Computed values

Within DD-PBE0 on HSE06 geometries, substitutional N on the O site next to substitutional N on the O site (N_O–N_O) in hexagonal La2O3 (charge +2, spin 1, on the O site with 6 La at a mean 2.73 Å and the O site with 4 La at a mean 2.39 Å, about Cs symmetry, nucleus: La with 6 O at 2.32 to 2.83 Å and 2 N at 2.61 to 2.93 Å, 2.93 Å from the atom with the most spin) (remark: the isotropic part lacks core polarization) is found to have an isotropic ¹³⁹La hyperfine coupling a of 0.81 MHz and an axial ¹³⁹La hyperfine coupling b (A∥ = a + 2b) of 5.13 MHz.